Calculated properties

zincblende silicon carbide, neutral silicon monovacancy, supercell size: 54 atoms, chemical potential limit: C-rich; DFT-LDA (remark: doubtful: it includes the strain energy of another functional's geometry); formation energy: 7.4 eV
rhombohedral SnIn3Au2 (R-3m), (10-11) face, thickness t = 8.0 Å; r²SCAN (remark: doubtful); mean density of states in a window of roughly ±0.2 eV centred on EF: 0.371 states/eV per atom